[a mean-field microkinetic model on rev-vdW-DF2 (worse than guessing on published processes)] Rh thermal ALD on Rh(100) with Rh(acac)(COD) as the precursor and NH₃ as the co-reactant, doses: 10 Pa for 2 s then 100 Pa for 10 s, with 5 s purges, acac: acetylacetonate, cod: 1,5-cyclooctadiene (remark: this model missed its lab check; the model has no sink for the precursor's carbon, so any that stays limits growth; saturation is unsure, as dense layers rebuild the surface; no growth of Rh; that may be false, as this functional puts deposition too far uphill): net Rh loading per cycle at T = 400 °C = 0.021 atoms/nm²